{"compound": "InGaZnO4 in a low-density amorphous state at 5.24 g/cm³", "system": "O atom (bonded to 1 In, 1 Ga and 1 Zn; 2.07 Å from the defect) at an O vacancy holding two H (charge +2; as one H on metal and a hydroxyl; the missing O was bonded to 2 Ga and 2 Zn; nearest metals Ga at 1.8 Å, Ga at 1.9 Å, Zn at 2.6 Å, Zn at 3.4 Å and Zn at 3.6 Å)", "method": "LAK on r2SCAN geometries", "remark": "such values missed their lab check; a learned potential made the glass; includes a lasting rearrangement of the glass", "¹⁷O NMR quadrupolar coupling parameter C_Q [MHz]": 3.04}